DFT results

1. Cs2VBr6 (space group Fm-3m), In substituting for V, 1 in 4: WC total spin magnetic moment of the cell 2 μB, largest single-site spin moment (m_max) 0.870 μB
2. tetragonal Y₅IrZn₄ (space group P4/mmm): DFT-LDA DOS within ~0.2 eV of E_F 0.829 states/eV per atom
3. monoclinic ordered WVS₂.₅Te₁.₅ (space group Pm): r2SCAN+D3(BJ) lattice parameter a 5.707 Å, unit cell dimension b 3.287 Å, lattice parameter c 13.28 Å, density ρ 6.758 g cm⁻³, mean nearest-neighbour distance 2.441 Å, interaxial angle β in the conventional cell 92.57 degrees
4. monoclinic Ba₂SnTe₃ (space group C2/c), (001) face, thickness t = 13.6 Å: r2SCAN meta-GGA electron affinity χ 2.1 eV
5. rhombohedral La₂RhSe (space group R-3m): PET-OMat-S (machine-learned potential) (remark: without LO-TO splitting) top zone-centre optical mode 140 1/cm
6. Hf4NiSi (space group P4/mcc): r2SCAN meta-GGA heat of formation -0.5 eV/atom
7. tetragonal Au₃Ag (space group I4/mmm), In substituting for Au (site 1 of 2), 1 of 24 replaced: r2SCAN+rVV10+SOC (remark: doubtful: it includes the strain energy of another functional's geometry) substitutional energy -0.5 eV
8. Ti3FeAl3Si2 (space group P-62m): MS0 DOS within ~0.4 eV of E_F 0.648 states/eV per atom
9. Ru2PtAl3 (space group P4/mmm): HSE06 hybrid DFT DOS within ~0.2 eV of E_F 0.235 states/eV per atom
10. monoclinic Cu₆Zn₅Ge (space group P2/m), neutral N at an interstitial site, 24-atom supercell: DFT-LDA DOS within ~0.4 eV of E_F 0.253 states/eV per atom
11. TlCuSe (space group P4/nmm), neutral Se-on-Tl antisite, 24-atom cell: HSE06 hybrid DFT (remark: doubtful: a missing or small moment may come from starting with too little spin, or none) total spin magnetic moment of the cell 0.000 μB, largest single-site spin moment (m_max) 0.000 μB
12. monoclinic CaMg₅La₂ (space group C2/m), neutral Mg monovacancy (next to 4 Ca and 8 Mg), 32-atom supercell: r2SCAN meta-GGA DOS within ~0.4 eV of E_F 0.816 states/eV per atom